Calculated properties

Formula; Space group; Method; Result
Ti5Ni2Ge; I4/mcm; r2SCAN; "unscreened plasma frequency 2.12 eV; rms Fermi velocity ⟨v_F²⟩^(1/2) 1.69 ×10⁵ m/s; bulk resistivity × electron mean free path 20.1 ×10⁻¹⁶ Ω m²; smallest principal plasma frequency 1.78 eV; maximum plasma energy ħω_p 2.27 eV; product of resistivity and electron mean free path along the most favourable axis 17.6 ×10⁻¹⁶ Ω m²"
Nb3Fe7CoAl; P3m1; r2SCAN + SOC; "Co orbital magnetic moment (spin quantization axis along c) 0.069 Bohr magnetons; Co orbital magnetic moment (spin quantization axis along a) 0.063 Bohr magnetons"
Ba3Sb2F; Cmcm; r2SCAN+rVV10; "number of 5p electrons per barium atom in filled states 6.0; barium 5p band centre (filled states only, Fermi level at zero) -13.54 eV; number of 5s electrons per antimony atom in filled states 1.8; antimony 5s band centre (filled states only, Fermi level at zero) -8.02 eV; number of 5p electrons per antimony atom in filled states 4.6; antimony 5p band centre (filled states only, Fermi level at zero) -1.15 eV"
Ca3NCl3; P21/m; r2SCAN; "mh* along b 7.7 m_e; effective mass of holes in the a direction 35 m_e"